Computed values

bare TiN(100), tricarbonyl(1,3-cyclohexadiene)ruthenium adsorbed on a full inhibitor layer of bis(dimethylamino)dimethylsilane (bound by SiMe2(NMe2)2 → SiC4H12N* + C2H6N*; 1.1 per nm²), less one molecule per cell,, 1.78 nm² cell, gas at 10 Pa
functional: transition-state theory on optB88-vdW//r2SCAN+rVV10
remark: not checked against measurements; with estimated vibrations
log10 of the equilibrium fractional coverage by the intact molecule, ignoring reactions (250 °C): -4.3